DFT results

formula  system  functional  remark  transition level above valence band of 4H-SiC (0/-1) [eV]
interstitial carbon near the 4H-SiC(11-20)/SiO2 interface  in SiO2 (amorphous), d = 2.2 Å from interface 1, bonded neighbours 1 O + 1 Si and 1 O + 2 Si in charge states +2 and -2, respectively  r2SCAN  one site in one model; one charge is only metastable; includes a wider rearrangement of the stack; the same calculation in HSE06 missed its lab check  2.93